DFT results

According to r2SCAN+U, 3R-YCuO2 has a ρ of 4.99 g cm⁻³ and an energy above the lowest-energy combination of other phases of 16 meV/atom.

At the r2SCAN+D4 level, Bi4GeTe4 (P-3m1) shows a ρ of 7.86 g cm⁻³, an energy above the lowest-energy combination of other phases of 56 meV/atom and a total density of states (TDOS) at EF of 0.02 per eV per atom.

At the r2SCAN+rVV10 level, Sr2CaHgMo4O16 (No. 81) shows a ρ of 5.38 g cm⁻³, an energy above the lowest-energy combination of other phases of 15 meV/atom and an E_coh of 5.65 eV/atom.

At the DFT-r2SCAN level, CuAl2PN4 (No. 82) shows a ρ of 4.28 g cm⁻³, an energy above the lowest-energy combination of other phases of 62 meV/atom and an E_coh of 5.14 eV/atom.

At the DFT-r2SCAN level, Tl4Ca8FeTiTa10O39 (No. 1) shows a ρ of 6.86 g cm⁻³, an energy above the lowest-energy combination of other phases of 42 meV/atom and an E_coh of 6.52 eV/atom.

At the DFT-r2SCAN level, UTaC2 (No. 194) shows a ρ of 14.27 g cm⁻³, an energy above the lowest-energy combination of other phases of 37 meV/atom, an E_coh of 7.73 eV/atom and a total density of states (TDOS) at EF of 0.62 per eV per atom.

According to DFT-r2SCAN, Y2Ta2O5N2 (No. 141) has a ρ of 7.75 g cm⁻³ and an E_coh of 7.25 eV/atom.

According to r2SCAN+rVV10, Ni2SnSe2 (I4/mmm) has a ρ of 7.18 g cm⁻³, an energy above the lowest-energy combination of other phases of 250 meV/atom, an E_coh of 3.87 eV/atom and a total density of states (TDOS) at EF of 0.58 per eV per atom.

At the r2SCAN+U level, spinel-type Li2MoO4 shows a ρ of 3.87 g cm⁻³ and an energy above the lowest-energy combination of other phases of 16 meV/atom. In the lab, Li2MoO4 (R-3) shows a density of 3.03 g/cm³ (single crystal).

According to DFT-r2SCAN, YCu7O12 (Im-3) has a ρ of 6.39 g cm⁻³, an energy above the lowest-energy combination of other phases of 24 meV/atom and an E_coh of 4.31 eV/atom.

According to DFT-PBEsol, Th3Pd20Ge6 (Fm-3m) has a ρ of 11.33 g cm⁻³, an energy above the lowest-energy combination of other phases of 27 meV/atom and a total density of states (TDOS) at EF of 0.28 per eV per atom.

At the r2SCAN+U level, EuAg7Mn7InF48 (P1) shows a ρ of 4.56 g cm⁻³.

According to DFT-r2SCAN, Ta2Ni23CuIn4Te4 (No. 38) has a ρ of 9.68 g cm⁻³, an energy above the lowest-energy combination of other phases of 30 meV/atom, an E_coh of 4.45 eV/atom and a total density of states (TDOS) at EF of 0.33 per eV per atom.

According to r2SCAN+rVV10, SrPdO3 (No. 62) has a ρ of 6.54 g cm⁻³, an energy above the lowest-energy combination of other phases of -36 meV/atom and an E_coh of 4.70 eV/atom.

At the DFT-r2SCAN level, MgSc2Si2O8 (P21/c) shows a ρ of 3.25 g cm⁻³, an energy above the lowest-energy combination of other phases of 29 meV/atom and an E_coh of 6.57 eV/atom.

At the r2SCAN+rVV10 level, LaOs2B2 (No. 70) shows a ρ of 11.77 g cm⁻³, an energy above the lowest-energy combination of other phases of -62 meV/atom, an E_coh of 7.30 eV/atom and a total density of states (TDOS) at EF of 0.31 per eV per atom.

At the DFT-PBEsol level, NdNiGe (No. 62) shows a ρ of 8.31 g cm⁻³ and a total density of states (TDOS) at EF of 0.87 per eV per atom.

According to r2SCAN+rVV10, Pr2ThS5 (No. 62) has a ρ of 5.91 g cm⁻³ and an energy above the lowest-energy combination of other phases of -27 meV/atom.

According to r2SCAN+rVV10, SbOF3 (No. 11) has a ρ of 5.01 g cm⁻³, an energy above the lowest-energy combination of other phases of 5 meV/atom and an E_coh of 3.83 eV/atom.

At the DFT-r2SCAN level, Tb15P14 (No. 87) shows a ρ of 6.80 g cm⁻³, an energy above the lowest-energy combination of other phases of -6 meV/atom and a total density of states (TDOS) at EF of 0.18 per eV per atom.

According to DFT-r2SCAN, Sr2Pd14C (No. 156) (treated as non-magnetic) has a ρ of 10.28 g cm⁻³, an E_coh of 4.19 eV/atom and a total density of states (TDOS) at EF of 0.604 per eV per atom.

According to DFT-r2SCAN, Cu2SbTe2 (No. 166) has a ρ of 6.24 g cm⁻³, an energy above the lowest-energy combination of other phases of 13 meV/atom, an E_coh of 3.05 eV/atom and a total density of states (TDOS) at EF of 0.35 per eV per atom.

At the optB86b-vdW level, CuSb16F47 (No. 1) (treated as non-magnetic) shows a ρ of 4.68 g cm⁻³.

At the DFT-r2SCAN level, Bi4Ni6O19 (No. 197) shows a ρ of 8.00 g cm⁻³, an energy above the lowest-energy combination of other phases of 27 meV/atom, an E_coh of 4.12 eV/atom and a total density of states (TDOS) at EF of 0.36 per eV per atom.

At the DFT-r2SCAN level, LiZnBeAlS4 (No. 4) shows a ρ of 2.71 g cm⁻³ and an E_coh of 4.03 eV/atom.

At the r2SCAN+rVV10 level, Y4O3(O2)3 (No. 12) shows a ρ of 4.87 g cm⁻³ and an E_coh of 6.24 eV/atom.

According to DFT-r2SCAN, TiNiCuSn (No. 216) has a ρ of 8.30 g cm⁻³, an energy above the lowest-energy combination of other phases of 159 meV/atom, an E_coh of 4.40 eV/atom and a total density of states (TDOS) at EF of 0.48 per eV per atom.

According to DFT-r2SCAN, Ba6Zr4O13 (No. 123) has a ρ of 5.87 g cm⁻³, an energy above the lowest-energy combination of other phases of 19 meV/atom, an E_coh of 6.48 eV/atom and a total density of states (TDOS) at EF of 0.06 per eV per atom.

At the r2SCAN+U level, NaNi2O4 (No. 11) shows a ρ of 4.43 g cm⁻³ and an energy above the lowest-energy combination of other phases of 10 meV/atom.

At the DFT-r2SCAN level, YIr2Si2 (No. 139) shows a ρ of 10.73 g cm⁻³, an energy above the lowest-energy combination of other phases of -95 meV/atom, an E_coh of 6.72 eV/atom and a total density of states (TDOS) at EF of 0.35 per eV per atom.

According to DFT-r2SCAN, Ti2InN (P63/mmc) has a ρ of 6.52 g cm⁻³, an energy above the lowest-energy combination of other phases of -52 meV/atom, an E_coh of 5.35 eV/atom and a total density of states (TDOS) at EF of 0.56 per eV per atom. In the lab, it shows a density of 6.54 g/cm³ (theoretical density from lattice parameters).

According to DFT-r2SCAN, Co4Ga3Ge (No. 166) has a ρ of 9.16 g cm⁻³, an energy above the lowest-energy combination of other phases of 42 meV/atom, an E_coh of 4.04 eV/atom and a total density of states (TDOS) at EF of 0.28 per eV per atom.